DFT results

- cubic NbN (#225), (100) biaxial tension, equal in-plane strains, zero out-of-plane normal stress: DFT-PBEsol (remark: in r2SCAN the structure is unstable, or nearly so, even before it's strained) average biaxial true stress at 12% equibiaxial strain 40.9 GPa, average biaxial true stress at 14% equibiaxial strain 41.5 GPa, average biaxial true stress at 16% equibiaxial strain 40.9 GPa, average biaxial true stress at 18% equibiaxial strain 39.8 GPa